Calculated properties

According to optB88-vdW, the point defect Zn(Mg) in Mg2Rh5B2Ge (P4/mbm, No. 127) (12.5% Zn) has an electronic DOS in a window of about ±0.4 eV centered on the Fermi energy of 0.228 states/eV per atom.
At the hybrid DFT (HSE06) level, HfPd (Cmcm, No. 63) shows an electronic DOS in a window of about ±0.4 eV centered on the Fermi energy of 0.462 states/eV per atom.
According to OFR2, the point defect P(S) (site 3 of 6) in TiSn3S6Te2 (P3m1, No. 156) (1 in 24) has an electronic DOS in a window of about ±0.4 eV centered on the Fermi energy of 0.232 states/eV per atom.
At the DFT-PBEsol level, the point defect Fe(Ir) in IrAl3 (P42/mnm, No. 136) (1 in 8) shows an electronic DOS in a window of about ±0.4 eV centered on the Fermi energy of 0.272 states/eV per atom.
At the DFT (LDA) level, a neutral Pd vacancy in PdPtGe (P31m) (27-atom cell) shows an electronic DOS in a window of about ±0.4 eV centered on the Fermi energy of 0.256 states/eV per atom.
According to HSEsol, the point defect Pt(Ta) (site 3 of 3) in 4Ha-tantalum diselenide (25% Pt) has an electronic DOS in a window of about ±0.4 eV centered on the Fermi energy of 0.481 states/eV per atom.
At the DFT (r2SCAN) level, the point defect Ge(As) in ordered InP0.5As0.5 (P4/mmm, No. 123) (1 in 8) shows an electronic DOS in a window of about ±0.4 eV centered on the Fermi energy of 0.479 states/eV per atom.
At the DFT-PBEsol level, Au substituting for Mg in MgCdSSe (P4/mmm) (1 in 8) shows an electronic DOS in a window of about ±0.4 eV centered on the Fermi energy of 0.125 states/eV per atom.
At the vdW-DF-cx level, S substituting for Se (next to 4 Ag and 2 Bi) in Ag3BiSe4 (C2/m) (1 in 16) shows an electronic DOS in a window of about ±0.4 eV centered on the Fermi energy of 0.404 states/eV per atom.
According to hybrid DFT (HSE06), the point defect Nb(Sn) in gray tin (tin) (12.5% Nb) has an electronic DOS in a window of about ±0.4 eV centered on the Fermi energy of 0.492 states/eV per atom.
According to DFT (r2SCAN), LaMn3Ge2 (P63/mmc, No. 194) has an electronic DOS in a window of about ±0.4 eV centered on the Fermi energy of 0.833 states/eV per atom, a near-EF spin polarization of -46.17 % and a maximum spin magnetic moment on a single atom of 3.837 μB.
According to TM, Mg2ScPd (Cmcm, No. 63) has an electronic DOS in a window of about ±0.4 eV centered on the Fermi energy of 0.636 states/eV per atom.
According to DFT (r2SCAN), the point defect Mn(Ti) (6-fold site) in Ti3AlN2 MAX phase (1 in 24) has an electronic DOS in a window of about ±0.4 eV centered on the Fermi energy of 0.444 states/eV per atom, a near-EF spin polarization of 0.76 %, a total spin moment per cell of 3.017 μB and a maximum spin magnetic moment on a single atom of 3.722 μB.
According to DFT-PBEsol, MnReFe4Al6 (C2/m, No. 12) has an electronic DOS in a window of about ±0.4 eV centered on the Fermi energy of 1.087 states/eV per atom, a near-EF spin polarization of -45.00 % and a maximum spin magnetic moment on a single atom of 2.468 μB.
According to hybrid DFT (HSE06), Se substituting for Te (site 3 of 3) in Sc5GeTe5 (P-1) (1 in 15) has an electronic DOS in a window of about ±0.4 eV centered on the Fermi energy of 0.241 states/eV per atom.
At the SG4 level, the neutral point defect v(Ga) (site 2 of 3) in Y2PtGa8 (P4/mmm, No. 123) (33-atom cell) shows an electronic DOS in a window of about ±0.4 eV centered on the Fermi energy of 0.350 states/eV per atom.
According to DFT (r2SCAN), the point defect Co(Pt) (4-fold site) in Sr2MnPt3Si4 (C222, No. 21) (1 in 9) (remark: doubtful) has an electronic DOS in a window of about ±0.4 eV centered on the Fermi energy of 0.442 states/eV per atom, a near-EF spin polarization of 4.70 %, a total spin moment per cell of 8.813 μB and a maximum spin magnetic moment on a single atom of 3.611 μB.
At the DFT (r2SCAN) level, a neutral La vacancy in Ca2La3Sn3 (P63/mcm) (32-atom cell) shows an electronic DOS in a window of about ±0.4 eV centered on the Fermi energy of 0.385 states/eV per atom.
At the DFT (r2SCAN) level, a neutral C interstitial in MgLa2CoC (P4/mmm) (30-atom cell) shows an electronic DOS in a window of about ±0.4 eV centered on the Fermi energy of 0.607 states/eV per atom.
According to DFT-PBEsol, AuIn2 (P31m, No. 157) has an electronic DOS in a window of about ±0.4 eV centered on the Fermi energy of 0.415 states/eV per atom.
At the optB88-vdW level, YbPt3 (Pm-3m) shows an electronic DOS in a window of about ±0.4 eV centered on the Fermi energy of 0.771 states/eV per atom.
At the DFT (r2SCAN) level, the point defect Cd(Zn) in TiZnIn2 (P4/mmm, No. 123) (1 in 8) shows an electronic DOS in a window of about ±0.4 eV centered on the Fermi energy of 0.373 states/eV per atom.
At the hybrid DFT (HSE06) level, the neutral point defect Ga(Zn) (4-fold site) in Ba2Pd4Zn3Ga (P-4m2, No. 115) (30-atom cell) shows an electronic DOS in a window of about ±0.4 eV centered on the Fermi energy of 0.389 states/eV per atom.
According to hybrid DFT (HSE06), ScCuGe (P31m) has an electronic DOS in a window of about ±0.4 eV centered on the Fermi energy of 0.121 states/eV per atom.
At the DFT (LDA) level, Mo2Ru4CuAl (R-3m) shows an electronic DOS in a window of about ±0.4 eV centered on the Fermi energy of 0.454 states/eV per atom.
According to LAK, the neutral point defect v(Ta) (next to 8 Ru, 4 Ta and 2 Ti) in Ti3Ta2NbRu6 (P4mm, No. 99) (24-atom cell) has an electronic DOS in a window of about ±0.4 eV centered on the Fermi energy of 0.319 states/eV per atom.
At the DFT (r2SCAN) level, the neutral point defect v(O) in Sr3InO (Pmma, No. 51) (30-atom cell) shows an electronic DOS in a window of about ±0.4 eV centered on the Fermi energy of 0.581 states/eV per atom.
According to DFT (r2SCAN), a neutral Zr vacancy (next to 2 Bi, 3 Ga and 10 Zr) in Zr10Ga3Bi3 (P-62m) (32-atom cell) has an electronic DOS in a window of about ±0.4 eV centered on the Fermi energy of 0.606 states/eV per atom.
According to DFT (r2SCAN), a neutral Ga-on-Pd antisite (site 2 of 3) in La2Pd4CuGa3 (P-4m2) (30-atom cell) has an electronic DOS in a window of about ±0.4 eV centered on the Fermi energy of 0.581 states/eV per atom.
According to hybrid DFT (HSE06), the neutral point defect v(Pd) (site 1 of 2) in ScHfPd6 (P63/mmc, No. 194) (32-atom cell) has an electronic DOS in a window of about ±0.4 eV centered on the Fermi energy of 0.211 states/eV per atom.
At the DFT (r2SCAN) level, the neutral point defect Ta(Ti) in TiTaO4 (P21/c, No. 14) (36-atom cell) shows an electronic DOS in a window of about ±0.4 eV centered on the Fermi energy of 0.297 states/eV per atom, a near-EF spin polarization of 50.33 %, a total spin moment per cell of 6.815 μB and a maximum spin magnetic moment on a single atom of 0.766 μB.
At the hybrid DFT (HSE06) level, Au substituting for Ag (4-fold site) in CaAg5F8 (I-4) (1 in 10) (remark: doubtful: the cell isn't fully relaxed) shows an electronic DOS in a window of about ±0.4 eV centered on the Fermi energy of 0.000 states/eV per atom.